At the PBEsol molecular dynamics level, one impact of a neutral 5 eV H atom on rearranged form of bare β-Si3N4(0001) (incident along the normal, aimed at a point 0.1 Å from the highest Si atom, on a line that passes 0.10 Å from Si 0.6 Å below the top and 1.66 Å from N at the top, slab at 0 K) (remark: not checked against measurements; one trajectory, not a mean) shows a greatest depth of the H (below the host's highest atom, negative above it) of -0.39 Å and a greatest recoil energy of any of the slab's atoms of 0.41 eV.